Simulation summary

Compound & Space group & Theory & Computed band gap [eV] \\
\hline
Lu2IrNi & Fm-3m & DFT-r2SCAN & 0.00 \\